Calculated properties

crystal; space group; functional; magnetic moment [μ_B/atom]
tetragonal AgPdTiZr; P4mm; r²SCAN; 0.00
cubic CuIrMgNb; F-43m; r²SCAN; 0.04